Computed values

Within HSEsol, a (001) film of Co2Ni (about 10 Å thick ({100} on the underlying cubic axes), with Ru for the outermost Co) is found to have a magnetic moment per atom of 1.6 μB/atom.
Within r²SCAN, Mg3TaPd4(1 1 0) (P4/mmm, no. 123) (10.3 Å slab) is found to have a mean distance to the closest neighbouring atom of 2.694 Å, a slab thickness d between the centres of the outermost atoms of 8.932 Å and a shortest interatomic contact of 2.631 Å.
MnZnGa2 (P4/mmm) was studied in mBEEF, where its electronic density of states near the Fermi level (within about 0.4 eV) equals 0.265 states/eV per atom and its largest single-site spin moment (m_max) equals 3.619 μB.
The (001) surface of Ga2Al5N7 (C2/m) (12.8 Å film) was studied in SCAN+rVV10, where its electron affinity χ equals 3.3 eV.
Hf_Zr in Zr2PdAl (P4/mmm, no. 123) (1 in every 16 substituted) was studied in HSE06, where its substitution energy E_sub equals 0.2 eV.
Within r²SCAN, La3Ni3Ge2(0 1 0) (Cmcm, no. 63) (10.3 Å slab) is found to have a WF of 2.3 eV.
W2CoNi (C2/m, no. 12) was studied in PBEsol, where its lowest optical phonon frequency at Γ (imaginary shown as negative) equals 105.7 cm-1.
Within HSE06, S_O (next to 1 Ti) in Ba3ZrTi2O9 (Amm2, no. 38) (1 in every 18 substituted) is found to have a calculated width of the largest electronic gap close to EF of 3.169 eV and a calculated HOMO-LUMO energy gap ΔEHL of 3.169 eV.